Calculated properties

- bare Ir(111), band of the bend of CH bonded to two C and Ir (mixed with the C-C stretch of CH bonded to two C and Ir; skeletal bend at CH bonded to two C and Ir; the 5th highest in wavenumber of 6 such; one mode per cell) at the reacting site after the step Pt(MeCp)Me3 → Pt(MeCp)Me2* + Me*, 1.0 nm² cell: DFT-PBEsol (remark: not checked against measurements; other bonds also changed, which the equation doesn't show; the product may have lower forms) IR band intensity per simulation cell (electric field along the surface normal) 0.2 km/mol
- the gas-phase reaction AlCp3 → AlCp2 + Cp: a collision-limit estimate on ωB97M(2)//PBE0-D3(BJ) (remark: not checked against measurements) log10(k∞,max/s⁻¹) at 200 °C -9.5, log10(k∞,max/s⁻¹) at 300 °C -4.3, log10(k∞,max/s⁻¹) at 400 °C -0.6
- amorphous In-Ga-Zn-O (In:Ga:Zn = 1:3:6), Zn atom (bonded to 4 O; 3.97 Å from the defect) at interstitial H (charge +1; as a hydroxyl; nearest metals Zn at 2.5 Å, Zn at 2.5 Å, Zn at 2.6 Å, Ga at 3.1 Å and In at 3.6 Å): DFT-r2SCAN (remark: not checked against measurements; a learned potential made the glass; includes a lasting rearrangement of the glass; without the cell's charged background, about 0.2 eV higher per unit of positive charge; with the core hole its sign may differ) initial-state Zn 1s core-level shift (CLS) from the mean Zn binding energy in the defect-free film -0.12 eV, change in the atom's initial-state Zn 1s binding energy on introducing the defect -0.13 eV
- (100) surface of LiF, reaction Li(CF3COO)* → Li vacancy + Li(CF3COO)(g) at a top Li atom (originally bonded to 5 F), 1.18 nm^2 surface supercell: HSE06-D3(BJ)//r²SCAN+rVV10 (remark: not checked against measurements) desorption energy of the volatile etch product 3.38 eV
- (0001) surface of GaN, hydrogen-terminated away from the reaction site, reaction H2O(g) + C2H5* → OH* + C2H6(g) (exchange with a surface group; the molecule's H atom bonds to the surface group's C atom, and the rest of the molecule stays on the surface) at a surface Ga atom, H coverage of 3/4 monolayer, adjacent Ga-H group, surface supercell of 1.05 nm²: transition-state theory on RPBE//r²SCAN+rVV10 (remark: not checked against measurements) lg(r/s⁻¹) per free surface site, gas → TS, 1 Torr, 700 °C 1.7, lg(r/s⁻¹) per free surface site, gas → TS, 1 Torr, 900 °C 1.9, lg(r/s⁻¹) per free surface site, gas → TS, 1 Torr, 1100 °C 2.0, log10 of the rate constant in s⁻¹ from the adsorbed state at 700 °C 8.8, log10 of the rate constant in s⁻¹ from the adsorbed state at 900 °C 9.5, log10 of the rate constant in s⁻¹ from the adsorbed state at 1100 °C 9.9
- bare Pt(111), surface Pt atom (bonded to H and 9 Pt, and to Ge of the adsorbate; 0.1 Å above the adsorbate-free surface's top heavy atom; one of 3 alike) beside reacted GeH4 (split into GeH (on Pt) and 3 × H (on Pt)), coverage 0.94 per nm²: RPBE ΔSCF on r²SCAN+rVV10 geometries (remark: its lab check passed, but had no case like this; other products may be lower) Pt 4f7/2 binding energy (referenced to the Fermi level, calibrated to one measured line) 71.50 eV, ΔBE(Pt 4f7/2) vs. the substrate peak 0.44 eV
- (101)-oriented alpha-cristobalite SiO2 with 4.9 Q3 Si-OH surface sites per nm², band of the O-H stretch of OH bonded to Si (one mode per cell) at the reacting site after the step Ta-O-H* + HfCl4 → Ta-O-HfCl3* + HCl (earlier: TaCl5 binds at O-H and loses Cl as HCl, then H2O replaces the grafted group's Cl with OH, releasing HCl (four times)), supercell cross-section 1.6 nm²: DFT-PBEsol (remark: the product may have lower forms) average interatomic distance in the bonds that stretch 0.976 Å
- gas-phase ligand exchange between MoO2Cl2 and GeH4 to form MoH(O)2Cl and GeH3Cl: transition-state theory with Eckart tunneling on ωB97M-V//ωB97X-D3(BJ) (remark: not checked against measurements) log10 of the per-collision reaction probability at 100 °C in the high-pressure limit -21.0, log10 of the per-collision reaction probability at 200 °C in the high-pressure limit -17.4, log10 of the per-collision reaction probability at 300 °C in the high-pressure limit -15.0, log10 of the per-collision reaction probability at 400 °C in the high-pressure limit -13.4
- Rh(hfac)(CO)2* → Rh(hfac)(CO)* + CO* on Rh(111) + 11.4 Al/nm², 1.57 nm² cell, hfac: hexafluoroacetylacetonate: rev-vdW-DF2 (remark: this method missed its lab check on clean surfaces' barriers; the layer has a lower arrangement that the search missed; the surface itself rearranges; the search may have missed a lower arrangement of the layer) E_TS − E(gas-phase reactant) -4.79 eV
- 4H-silicon carbide, pair made of a magnesium atom occupying a silicon lattice site and a boron atom occupying a carbon lattice site, 4H polytype, charge -2, spin 1/2, on the quasi-cubic site of C and the quasi-cubic site of Si, about C3v symmetry, nucleus: Si with 1 B at 1.89 Å and 3 C at 1.89 to 1.92 Å, 1.89 Å from the atom with the most spin, mean of 3 alike: PBEsol on HSE06 geometries (remark: the isotropic part lacks core polarization) isotropic HFCC of ²⁹Si 20.4 MHz, ²⁹Si dipolar hyperfine coupling T (A∥ = a_iso + 2T) 0.83 MHz
- HfSiO4 in I41/amd, F on O's site next to P on Si's site, charge +1, spin 1/2, about Cs symmetry, nucleus: O with 1 P at 1.54 Å and 2 Hf at 2.26 Å, 1.54 Å from the atom with the most spin: r²SCAN on HSE06 geometries (remark: this charge is never the stable one; in a test radical the isotropic part was over 25% off the all-electron value) a_iso(¹⁷O) -60.6 MHz, anisotropic ¹⁷O hyperfine coupling constant b (A∥ = a + 2b) -15.3 MHz
- monoclinic ZrO2 in P21/c, C on O's site next to C on O's site, charge +1, spin 1/2, on the O site with 3 Zr at a mean 2.09 Å and the O site with 3 Zr at a mean 2.09 Å, about C1 symmetry, nucleus: Zr with 6 O at 2.04 to 2.29 Å and 1 C at 2.36 Å, 3.27 Å from the atom with the most spin: PBEsol on HSE06 geometries (remark: hardly checked against measurements for such a metal; the orbital term is left out, and may be large; the isotropic part lacks core polarization) axial hyperfine parameter b of ⁹¹Zr (defined by A∥ = a + 2b) -4.61 MHz